First-principles data

DFT-HSE06 gives oxygen-vacancy–nitrogen complex near the interface of an amorphous Al2O3 film on amorphous InGa3Zn2O8 (within non-crystalline Al2O3, 5.2 Å from interface no. 1) (remark: one site in one model; a metastable level; the defect moves or rebonds away from this site; includes a wider rearrangement of the stack; this method missed its lab check) a (+5/+4) charge transition level above the a-InGa3Zn2O8 VBM of 2.14 eV.
HISS gives N_O near the a-HfO2/a-InGa3Zn2O8 interface (layer: amorphous InGa3Zn2O8, distance from interface 1: 0.1 Å, bonded atoms: 2 Hf + 1 In) (remark: one site in one model; a metastable level in HSE06; the glass itself may hold the carrier; includes a wider rearrangement of the stack; not converged with the cell's size; its depth differs with its charge; the same calculation in HSE06 missed its lab check) a (+1/0) charge transition level above the a-InGa3Zn2O8 VBM of 3.43 eV.